{"formula": "Zr3Ge3N8", "sg": "P-6, no. 174", "xc": "r²SCAN", "calculated density [g/cm^3]": 4.827, "mean nearest-neighbour (NN) spacing [Å]": 1.911, "length of lattice vector a [Å]": 8.566, "unit-cell parameter c [Å]": 3.267, "mean bond length between the Zr site and its 4 nearest neighbours [Å]": 2.048}
{"formula": "GaAlAg2Se4", "sg": "I-4, no. 82", "xc": "GGA-PBE", "calculated density [g/cm^3]": 5.114, "mean nearest-neighbour (NN) spacing [Å]": 2.492, "length of lattice vector a [Å]": 6.039, "unit-cell parameter c [Å]": 11.19, "mean bond length between the Se site and its 4 nearest neighbours [Å]": 2.557}
{"formula": "C2Si", "sg": "Imm2, no. 44", "xc": "r²SCAN", "calculated density [g/cm^3]": 3.293, "mean nearest-neighbour (NN) spacing [Å]": 1.688, "length of lattice vector a [Å]": 2.901, "cell length b [Å]": 8.724, "unit-cell parameter c [Å]": 4.152, "mean bond length between the C site and its 4 nearest neighbours [Å]": 1.753}
{"formula": "Ga4O4TeSe", "sg": "Cmmm, no. 65", "xc": "r²SCAN", "calculated density [g/cm^3]": 6.423, "mean nearest-neighbour (NN) spacing [Å]": 2.226, "length of lattice vector a [Å]": 5.041, "cell length b [Å]": 11.18, "unit-cell parameter c [Å]": 5.039, "mean bond length between the Ga site and its 4 nearest neighbours [Å]": 2.002}